Simulation summary

Ta3P5 (space group Cmcm), +1.5% biaxial strain in the (010) plane
functional: DFT (r2SCAN)
maximum distance from Ta to its first-shell neighbors: 2.549 Å
strain perpendicular to the (010) plane: -0.901 %